Simulation summary

According to optB88-vdW on rev-vdW-DF2 geometries, an ordered monolayer of the thiol C8H18S (R-SH → RS* + H*, R = octyl, H* on a surface anion) on bare monoclinic HfO2(001) (remark: this kind of calculation missed its lab check; at one density or more, includes a rearrangement of the surface) has a packing density with the lowest energy per molecule (out of 2.53 and 3.79) of 2.53 molecules/nm².
According to optB88-vdW on rev-vdW-DF2 geometries, an ordered monolayer of the carboxylic acid C12H24O3 (R-COOH → RCOO* + ½ H2, R = 11-hydroxyundecyl) on W(110) (clean surface) (remark: this kind of calculation missed its lab check; at one density or more, a carboxylate has bent over, and binds through its carbon too) has a packing density with the lowest energy per molecule (out of 3.54, 4.04 and 4.72) of 4.72 molecules/nm².
At the optB88-vdW on rev-vdW-DF2 geometries level, an ordered monolayer of the carboxylic acid C13H26O2 (R-COOH → RCOO* + H*, R = dodecyl, H* on a surface anion) on unfunctionalized Cu2O(111) (remark: this kind of calculation missed its lab check; a non-stoichiometric surface may be more stable; at one density or more, not every molecule is bonded to the surface; at one density or more, protons moved, so the layer isn't quite the equation's product; at one density or more, includes a rearrangement of the surface) shows a packing density with the lowest energy per molecule (out of 3.23 and 4.84) of 3.23 molecules/nm².
At the rev-vdW-DF2 level, an ordered monolayer of the phosphonic acid C4H11O3P (R-PO(OH)2 → RPO3* + H2, R = butyl) on bare Cu(111) (remark: this kind of calculation missed its lab check; at one density or more, includes a rearrangement of the surface; at one density or more, without spin, though the layer may be magnetic) shows a packing density with the lowest energy per molecule (out of 3.64, 4.55 and 5.21) of 4.55 molecules/nm².
According to optB88-vdW on rev-vdW-DF2 geometries, an ordered monolayer of the phosphonic acid C11H25O3P (R-PO(OH)2 → RPO3H* + H*, R = undecyl, H* on a surface anion) on bare α-Al2O3(0001) (remark: this kind of calculation missed its lab check; at one density or more, protons moved, so the layer isn't quite the equation's product; at one density or more, includes a rearrangement of the surface) has a packing density with the lowest energy per molecule (out of 2.56, 3.41 and 5.11) of 2.56 molecules/nm².
According to BEEF-vdW on rev-vdW-DF2 geometries, an ordered monolayer of the thiol C11H24S (R-SH → RS* + H*, R = undecyl, H* on a surface anion) on bare monoclinic ZrO2(-111) (remark: this kind of calculation missed its lab check; at one density or more, protons moved, so the layer isn't quite the equation's product) has a packing density with the lowest energy per molecule (out of 2.25 and 4.51) of 2.25 molecules/nm².
According to r²SCAN+rVV10 on rev-vdW-DF2 geometries, an ordered monolayer of the carboxylic acid C7H6O2 (R-COOH → RCOO* + ½ H2, R = phenyl) on Co(0001) (clean surface) (remark: this kind of calculation missed its lab check) has a packing density with the lowest energy per molecule (out of 3.17, 3.81 and 4.76) of 4.76 molecules/nm².
According to r²SCAN+rVV10 on rev-vdW-DF2 geometries, an ordered monolayer of the amine C12H27N (R-NH2 → RNH2*, R = dodecyl) on (001) face of bare monoclinic WO3 (remark: this kind of calculation missed its lab check) has a packing density with the lowest energy per molecule (out of 1.84 and 3.69) of 3.69 molecules/nm².
At the BEEF-vdW on rev-vdW-DF2 geometries level, an ordered monolayer of the thiol C2H6S (R-SH → RS* + ½ H2, R = ethyl) on Ru(0001) (clean surface) (remark: this kind of calculation missed its lab check) shows a packing density with the lowest energy per molecule (out of 3.97, 4.54 and 5.29) of 3.97 molecules/nm².